DFT results

According to r2SCAN+rVV10, O-covered Ag(100) at a coverage of 12.0 O atoms/nm², starting from the clean surface (1.33 nm² cell) (remark: a rebuilt layer, which a real surface needn't reach; from a provisional projection) has a mean O-Ag ICOHP (added O bonded to 5 Ag, with at least one of those over 0.6 Å above it) of -1.39 eV and a mean O-Ag bond order ICOBI (added O bonded to 5 Ag, with at least one of those over 0.6 Å above it) of 0.21.